* AlBN2 [R3m], P = 20 GPa: r2SCAN meta-GGA (remark: doubtful) lattice thermal conductivity in the c direction at 300 K 67.41 W/mK
* LiBeP [P4/nmm], under uniaxial strain of -0.75% in the [001] direction: DFT (PBEsol) (remark: doubtful) lattice thermal conductivity in the c direction at 300 K 6.075 W/mK
* zinc silicon nitride (ZnSiN2) [R-3m]: DFT (PBEsol) (remark: doubtful) lattice thermal conductivity in the c direction at 300 K 5.343 W/mK
* GaAl2N3 [I4/mmm], P = 10 GPa: r2SCAN meta-GGA (remark: doubtful) lattice thermal conductivity in the c direction at 300 K 30.07 W/mK
* ordered Mg0.2Cd0.8Se [I-4]: r2SCAN meta-GGA (remark: doubtful) lattice thermal conductivity in the c direction at 300 K 4.678 W/mK
* Li2ZnSnTe4 [I-42m]: r2SCAN meta-GGA (remark: doubtful: two programs disagree under PBEsol) lattice thermal conductivity in the c direction at 300 K 4.144 W/mK
* NbAsO5 [P4/n]: r2SCAN meta-GGA (remark: doubtful) lattice thermal conductivity in the c direction at 300 K 6.253 W/mK
* ordered In0.5GaAl0.5O3 [R-3], P = 5 GPa: DFT (PBEsol) (remark: doubtful) lattice thermal conductivity in the c direction at 300 K 7.376 W/mK